DFT-r2SCAN run on monoclinic Rh₂Ac₅O₁₂ (space group #12) finished: volume = 16.6 Å^3/atom
DFT-r2SCAN run on monoclinic MgS₂C₂N₂ (space group #12) finished: volume = 18.4 Å^3/atom